Calculated properties

We ran ωB97M-V//PBE0-D3(BJ) on the gas-phase reaction Mg(OMe)2 + NH3 → Mg(NH2)(OMe) + MeOH (remark: not checked against measurements) and found that its reaction free energy at 500 K and 1 bar is 42 kJ/mol and its reaction free energy at 700 K and 1 bar is 35 kJ/mol.